{"formula": "TiN(111) bearing a full monolayer of O on the next N sites, one third of them capped with H, vs. amorphous SiO2 at 4.1 OH/nm²", "case": "initial uptake of HfCl4 after the inhibitor bis(dimethylamino)dimethylsilane (100 Pa; a layer with a one-molecule gap in each cell wherever it stays), precursor at 10 Pa", "xc": "transition-state theory on rev-vdW-DF2//r2SCAN+rVV10 (no better than guessing on published processes)", "remark": "this method missed its lab check on sticking probabilities; first steps on ideal surfaces, not a film's selectivity; one patch of a glass that a learned potential made; the slab has a lower form; this approach missed its lab check on selectivity; uptake on SiO2 may be too high; uptake on oxidised TiN is rough", "log10 of the uptake rate on oxidised TiN over that on SiO2 (150 °C)": 2.3, "log10 of the uptake rate on oxidised TiN over that on SiO2 (250 °C)": 2.8}